Calculations on an ordered alloy with B on 1 of 8 Al sites in AlN (P63mc) (wurtzite structure, neutral Al7BN8 cell of symmetry P3m1, in shear on (10-10) along [-12-10], other stresses relaxed) with RPBE (remark: not checked against measurements; the functionals may not fail in the same way; earlier instabilities weren't tested; the crystal gives way abruptly) yield an ideal shear strength (first maximum of the true stress) of 13.6 GPa and an engineering shear strain at peak shear stress of 12.5 %.